With TASK on r²SCAN geometries, we obtain for the anti-phase boundary on the (110) plane in SiC in F-43m (laterally displaced from the ideal geometry, in-plane biaxial strain ε = −2%, periodic faults 30 Å apart) (remark: not checked against measurements) a calculated band gap without the fault of 1.716 eV.
Calculations on the aqueous cleavage of the Si-O bond of SiF2-O in the ring SiF2O(SiH2O) (a cluster model of strained SiO2) by F⁻ (microsolvated by 3 extra waters, 1 mol/L etchant, associative route) with r²SCAN-D4/SMD//B3LYP-D4 (remark: this method missed its lab check; rough, as its top isn't a saddle) yield a Gibbs energy barrier at 25 °C (largest rise from the reactants or any minimum reached first) of 36.4 kJ/mol and a log10 of the Eyring rate per bond in s⁻¹ (25 °C, 1 mol/L of etchant) of 6.4.
With ωB97M-V//r²SCAN+rVV10, we obtain for the reaction O-H* + CoCp(CO)2 → O-Co(CO)2* + CpH (CoCp(CO)2 = dicarbonyl(cyclopentadienyl)cobalt) on amorphous Al2O3 with 7.2 OH/nm² (supercell area of 1.11 nm²) (remark: not checked against measurements; one patch of a glass that a learned potential made; the slab has a lower form) a reaction energy (from the separated reactants to the adsorbed products) of -0.13 eV, a reaction energy (from the separated reactants to the separated products) of 0.16 eV and a desorption energy of the gaseous product of 0.30 eV.
With r²SCAN, we obtain for the asymmetric 61.9° grain boundary (1 -5 5)/(-7 -1 1) (Σ17) in L12 Al3Lu (remark: may depend on the cell's size) an excess volume per area of 0.32 Å, a shortest Al-Al distance of 2.61 Å, a shortest Al-Lu distance of 2.79 Å and a shortest Lu-Lu distance of 3.71 Å.